Simulation summary

monoclinic Sr₂PtZn (P2₁/m) was studied in r²SCAN, where its energy of formation equals -0.6 eV/atom. The (110) face of tetragonal Mn₂Fe₃Pt₂Ni₃ (P4mm) (7.3 Å film) was studied in HSE (remark: not the ground state), where its net moment equals 2.2 μB/atom. orthorhombic SnGe₅ (Cmc2₁) was studied in GGA-PBEsol, where its energy of formation equals 0.0 eV/atom. Within GGA-PBEsol, Bi substituting for Pt in L12 TiPt3 (Pm-3m) (1 in 24) is found to have a substitution energy of 3.7 eV. Within LDA, Pd at the Pt position (Pd_{Pt}) in trigonal Zr₃Pt₂AuAl₃ (P31m) (1 in 6) (remark: doubtful: it includes the strain energy of another functional's geometry) is found to have a substitution energy of 0.8 eV. The (100) surface of Sc2PdCu2 (P4/mbm) (13.7 Å film) was studied in r²SCAN, where its surface energy equals 1.4 J/m2. tetragonal Ni₄In₂Sn₅Bi (P-42m) was studied in GGA-PBEsol, where its longitudinal speed of sound in a polycrystal equals 3.979 km/s, its transverse speed of sound in a polycrystal equals 2.001 km/s and its elastic Debye temperature equals 245.6 K. Within r²SCAN, Pb at the Sb position (Pb_{Sb}) in rhombohedral InSbO₃ (R3m) (1 in 7) is found to have a net spin moment of the cell of 1 μB and a largest spin moment on one atom of 0.140 μB. Within MVS, monoclinic La₂Pd₆BSn (C2/m) is found to have a density of states within about 0.4 eV of the Fermi level of 0.471 states/eV per atom. A neutral Ir vacancy in MgIr2O6 (P42/mnm) (36-atom cell) was studied in MS0, where its density of states within about 0.4 eV of the Fermi level equals 0.463 states/eV per atom. TiNbMo2 (F-43m) was studied in r²SCAN, where its lattice constant a equals 6.374 Å. Within r²SCAN, Sn at the Hf position (Sn_{Hf}) in trigonal Hf₂CN₄ (P-3m1) (1 in 8) is found to have a lattice constant a of 3.513 Å, a lattice constant c of 8.105 Å, a mean distance from the doped site to its 4 nearest neighbours of 2.084 Å and a change in volume per atom of 0.697 %. Within HSE, a neutral S vacancy (site 1 of 2) in Zn4S2SeTe (P3m1) (32-atom cell) (remark: doubtful) is found to have a calculated widest gap near the Fermi level of 0.706 eV. Within BEEF-vdW, V3O7 (Pmmn) is found to have a largest spin moment on one atom of 0.507 μB. Within HISS, Nb at the vanadium position (Nb_{V}) (9-fold site) in orthorhombic SrV₃O₇ (Pmmn) (1 in 12) is found to have a calculated widest gap near the Fermi level of 2.770 eV, a calculated gap between filled and empty levels of 2.770 eV, a net spin moment of the cell of 12 μB and a largest spin moment on one atom of 0.801 μB. Within r²SCAN, Cd at the Zn position (Cd_{Zn}) in tetragonal Sc₄AgZn (P4/mmm) (1 in 4) is found to have a substitution energy of 0.3 eV. Zr at the La position (Zr_{La}) in orthorhombic La₂Cu₂O₅ (Pbam) (1 in 8) was studied in HSE, where its density of states within about 0.4 eV of the Fermi level equals 0.198 states/eV per atom. A (110) film of PdAl (about 10 Å thick, with Ga for the outermost Al) was studied in GGA-PBEsol (remark: doubtful), where its density of states within about 0.2 eV of the Fermi level equals 0.432 states/eV per atom. Within r²SCAN, PdAu3In2 (C2/m) is found to have a density of states within about 0.4 eV of the Fermi level of 0.297 states/eV per atom. Within vdW-DF3-opt2, the (110) face of cubic RhNiZn₂ (Fm-3m) (4.1 Å film) is found to have a work function of 4.9 eV. The (10-10) face of hexagonal FePt₅ (P-62m) (16.5 Å film) was studied in r2SCAN+rVV10, where its work function equals 5.3 eV. Within GGA-PBEsol, a neutral Ge antisite on the Pb site (Ge_{Pb}) in tetragonal PbGe₃ (P-4m2) (32-atom cell) is found to have a density of states within about 0.4 eV of the Fermi level of 0.129 states/eV per atom. Within r2SCAN-L, CsRbK4O2Cl2 (P4/m) (remark: doubtful: the cell and its end members may not have kept one structure) is found to have an energy of mixing from RbK2OCl and CsK2OCl in the P4/mbm structure of 3.128 meV/atom. Ni substituting for Ir (site 1 of 2) in Y2Ir4RhB4 (Fmmm) (1 in 12) was studied in r²SCAN, where its lattice constant a equals 5.436 Å, its lattice constant b equals 9.715 Å, its lattice constant c equals 11.34 Å, its mean distance from the doped site to its 4 nearest neighbours equals 2.181 Å and its change in volume per atom equals -0.703 %.